Calculated properties

We ran r²SCAN on Bi on the S site in K2SCl6 (C2/m) (1-in-4 replacement) and found that its lattice parameter a is 12.18 angstrom, its unit-cell parameter b is 6.906 angstrom, its lattice constant c is 6.910 angstrom, its average distance from the impurity site to the 6 nearest atoms is 2.600 angstrom and its volume change per atom is 4.167 %.
When Nb on the vanadium site in A15 V3Pd (1-in-24 replacement) is calculated with HSE, the density of electronic states g(E) within roughly 0.4 eV on either side of the Fermi level is 0.873 states/eV per atom.
We ran AM05 on a (110)-oriented Sr2HgGe surface (Fm-3m) (film thickness 5.5 Å) and found that its VBM depth below vacuum is 1.73 eV.
We ran GGA-PBEsol on the (100) surface of W2B3 (Imm2) (9.1 Å film) and found that its density of electronic states g(E) within roughly 0.2 eV on either side of the Fermi level is 0.306 states/eV per atom.
When Pt on the Ir site in A15 Nb3Ir (1-in-8 replacement) is calculated with GGA-PBEsol, the density of electronic states g(E) within roughly 0.4 eV on either side of the Fermi level is 0.793 states/eV per atom.
When Bi substituting for Sb (next to 1 Co, 1 Rh and 2 Sb) in RhCo3Sb12 (R-3) (1 in 24) is calculated with r2SCAN+rVV10 (remark: doubtful: it includes the strain energy of another functional's geometry), the substitutional energy is 0.44 eV.
We ran r²SCAN on MgAg2In (Fm-3m) and found that its density of electronic states g(E) within roughly 0.2 eV on either side of the Fermi level is 0.198 states/eV per atom and its mean Fermi velocity ⟨vF⟩ is 14.64 10⁵ m/s.
When a neutral W vacancy (next to 8 W) in TaW5Mo2 (I4/mmm) (32-atom cell) is calculated with r²SCAN, the density of electronic states g(E) within roughly 0.4 eV on either side of the Fermi level is 0.485 states/eV per atom.
When a neutral Ca-on-Au antisite (site 1 of 3) in Ca6Au5Cu (Cmmm) (36-atom cell, from the pure elements) is calculated with PET-MAD-S 1.6 (machine-learned potential), the defect formation enthalpy ΔHf is 2.22 eV.
We ran WC on a (110)-oriented TiVC surface (I-42d) (film thickness 7.3 Å) (remark: doubtful: the cells may be in different spin or electronic states, so their differences needn't come from the stated change) and found that its density of electronic states g(E) within roughly 0.2 eV on either side of the Fermi level is 0.798 states/eV per atom.
We ran HSE on the (010) surface of Cs2AgCuO4 (Amm2) (7.8 Å film) and found that its calculated band gap is 2.51 eV.
When PdZn3 (I4/mmm) is calculated with r2SCAN+D3(BJ), the density of electronic states g(E) within roughly 0.4 eV on either side of the Fermi level is 0.220 states/eV per atom.
We ran GGA-PBEsol on a neutral Y vacancy (site 2 of 2) in Y3Sc4N7 (Immm) (28-site supercell) and found that its net spin magnetic moment per cell is 0.959 Bohr magnetons and its maximum spin magnetic moment on a single atom is 0.214 Bohr magnetons.
Experiment gives undoped GeS2 (amorphous) an optical gap of 3.07 eV (298 K, Tauc gap). We ran MS2 on Au on the Ge site in germanium(IV) sulfide (GeS2) (I-42d) (1-in-10 replacement) and found that its calculated maximum bandgap in the neighbourhood of the Fermi energy is 1.259 eV and its calculated occupied-unoccupied gap is 0.000 eV.
We ran r2SCAN+SOC on Mn2Ge (P63/mmc) and found that its magnetic moment per atom is 1.98 μB per atom.
We ran HSE on the (010) surface of IrPTe (Pmn21) (4.9 Å film) (remark: doubtful) and found that its vacuum work function is 4.85 eV.